Simulation summary

Zr4Rh4In3Ga in No. 44
functional: r²SCAN
crystallographic density Dx: 8.991 g/cm³
mean nearest-neighbour distance: 2.707 angstrom
lattice parameter along the a axis: 4.522 angstrom
lattice constant b: 12.22 angstrom
c lattice constant: 7.956 angstrom
average bond length from Ga to its 3 closest atoms: 2.549 angstrom

Ag2Au3Sn in No. 5
functional: r²SCAN
crystallographic density Dx: 13.94 g/cm³
mean nearest-neighbour distance: 2.922 angstrom
lattice parameter along the a axis: 5.157 angstrom
lattice constant b: 8.818 angstrom
c lattice constant: 5.200 angstrom
lattice parameter β (conventional cell): 111.2 degrees